Sc4CoPt (I422), (310) surface by DFT (r2SCAN) → WF 3.32 eV
orthorhombic molybdenum monoboride, (111) face by DFT (r2SCAN) → WF 4.74 eV
Nb2O7Sr3 (I4/mmm, no. 139), (101) face by DFT (r2SCAN) → WF 2.12 eV
ErZn2 (Imma, no. 74), (031) face by DFT (r2SCAN) → WF 3.60 eV
Ga3YZr (Cmcm, no. 63), (010) face by DFT (r2SCAN) → WF 4.74 eV
B4TaV (P6/mmm, no. 191), (11-24) face by DFT (r2SCAN) → WF 4.45 eV
hP12-WB2 (P63/mmc), (10-12) surface by DFT (r2SCAN) → WF 4.70 eV
NiAu3 (P4/mmm), (102) surface by r2SCAN+rVV10 → WF 5.12 eV
CuSi2Y (Cmcm, no. 63), (061) face by DFT (r2SCAN) → WF 4.09 eV
AsHf2Ni (P2_1/m, no. 11), (012) face, spin-paired calculation by r2SCAN+rVV10 → WF 3.86 eV
AlCo3Fe2 (Cmmm, no. 65), (110) face by DFT (r2SCAN) → WF 4.38 eV
Ge4LuZr (Amm2, no. 38), (100) face by DFT (r2SCAN) → WF 4.36 eV